Ga7P4Sb3 (space group #8) (Cm order with 33% unlike pairs) was studied in SCAN (remark: doubtful: it includes the strain energy of another functional's geometry), where its total energy minus that of the Cm configuration in which 52% of pairs are unlike equals -0.284 meV atom⁻¹.